Computed values

Compound; Space group; Functional; 400–700 nm absorption cross section per volume of a sphere in water in the small-particle limit [μm²/μm³]; 700–1350 nm absorption cross section per volume of a sphere in water in the small-particle limit [μm²/μm³]
KRhP; P4/nmm, No. 129; r²SCAN+rVV10; 19; 15
Y2NiPt3Ge4; P-4m2; r2SCAN; 21; 6.5
Au3InSn2; I4/mmm, No. 139; r2SCAN; 6.3; 1.8
Nb2CSe; P63/mmc, No. 194; r2SCAN; 19; 4.2
Sr2Au3Zn6; P-62m; r2SCAN; 19; 3.6
YPd6Cu6; Immm, No. 71; r2SCAN; 16; 5.5
In4Bi5; C2/m, No. 12; r²SCAN+rVV10; 5.0; 1.1
U2Co21B6; Fm-3m, No. 225; r2SCAN; 12; 3.7